OFR2 run on Cs2Tl3Cl5 [C2/m] (remark: doubtful: it includes the strain energy of another functional's geometry) finished: formation enthalpy = -1.45 eV atom⁻¹
HSE06 run on Ca2Pd6Ga [C2/m, No. 12] (remark: doubtful: it includes the strain energy of another functional's geometry) finished: formation enthalpy = -0.78 eV atom⁻¹
r2SCAN+SOC run on Ba2Rh [P42/mnm, No. 136] finished: formation enthalpy = -0.17 eV atom⁻¹
PBEsol run on MgCrO3 [R-3, No. 148] finished: formation enthalpy = -2.26 eV atom⁻¹
HSE06 run on MgMnBi2S4Br2 [C2/m, No. 12] (remark: not the ground state) finished: formation enthalpy = -0.95 eV atom⁻¹
PBEsol run on Hf2S3 [R-3, No. 148] finished: formation enthalpy = -1.61 eV atom⁻¹
PET-OMAD-S (machine-learned potential) run on Ti2TaNbSe8 [Cm, No. 8] finished: formation enthalpy = -0.77 eV atom⁻¹
rev-vdW-DF2 run on GaAlSe3 [C2/m, No. 12] finished: formation enthalpy = -0.62 eV atom⁻¹
PBEsol run on TiFeCuAl [F-43m] finished: formation enthalpy = -0.33 eV atom⁻¹
rVV10 run on Mo2VSe5Te [Cm], sheet, 1 layer finished: formation enthalpy = -0.43 eV atom⁻¹
r2SCAN run on SrPtZn [Pnma, No. 62] finished: formation enthalpy = -0.77 eV atom⁻¹
AM05 run on Au3Sn2Ge2 [C2/m, No. 12] (remark: doubtful: it includes the strain energy of another functional's geometry) finished: formation enthalpy = 0.05 eV atom⁻¹
SevenNet-l3i5 (machine-learned potential) run on TiVC2 [P63/mmc, No. 194] finished: formation enthalpy = -0.66 eV atom⁻¹
r2SCAN run on Ga3PAs2 [C2221] finished: formation enthalpy = -0.48 eV atom⁻¹
HSE06 run on Ca4N2ClI [R-3m] finished: formation enthalpy = -1.43 eV atom⁻¹
MACE-MPA-0 (machine-learned potential) run on Fe2Co3Ga [C2/m, No. 12] finished: formation enthalpy = -0.08 eV atom⁻¹
MACE-MPA-0 (machine-learned potential) run on Sc8Sn3Bi [I4mm, No. 107] finished: formation enthalpy = -0.56 eV atom⁻¹
HSE06 run on Cs2Rb2Ag3AuS2Se2 [P1] finished: formation enthalpy = -0.79 eV atom⁻¹
r2SCAN run on B5P2AsBi2 [P1, No. 1] finished: formation enthalpy = 0.19 eV atom⁻¹
r2SCAN run on Sn4Ge6SiC [Cm] finished: formation enthalpy = 0.25 eV atom⁻¹
r2SCAN+rVV10 run on HfZr3Fe4Cu2 [P1, No. 1] finished: formation enthalpy = 0.13 eV atom⁻¹
PET-OMat-S (machine-learned potential) run on Zn12In [I4/mmm, No. 139] (remark: doubtful: it relaxed to a cell whose proportions differ from the given one's by over 8%) finished: formation enthalpy = 0.05 eV atom⁻¹
HSE06 run on BaCa2Mg2Sn2 [R-3m, No. 166] (remark: doubtful: it includes the strain energy of another functional's geometry) finished: formation enthalpy = -0.50 eV atom⁻¹
PBEsol run on In2Al3P4As [Imm2, No. 44] finished: formation enthalpy = -0.40 eV atom⁻¹